Computed values

When the aluminum–chlorine complex (Al_Zr–Cl_O) in monoclinic zirconium(IV) oxide (P2_1/c, #14) (charge -1, spin 1/2, on the O site with 3 Zr at a mean 2.09 Å, about C1 symmetry, nucleus: Zr with 7 O at 2.07 to 2.27 Å, 3.19 Å from the atom with the most spin) is calculated with r²SCAN on HSE06 geometries (remark: not checked against measurements), the ⁹¹Zr nuclear quadrupole coupling constant (NQCC) is -12.3 MHz.
When the magnesium–vacancy complex (Mg_Hf–V_O) in ordered Hf0.5Zr0.5O2 (Pc, #7) (polar orthorhombic phase, Hf and Zr in alternate (001) planes, charge -1, spin 1/2, on the O site with 2 Hf and 1 Zr at a mean 2.11 Å, about C1 symmetry, nucleus: Zr with 6 O at 2.02 to 2.23 Å, with the most spin) is calculated with DD-PBE0 on HSE06 geometries, the ⁹¹Zr nuclear quadrupole coupling constant (NQCC) is -59.2 MHz and the spin-up minus spin-down electron count in the atom's Voronoi cell is 0.291 electrons.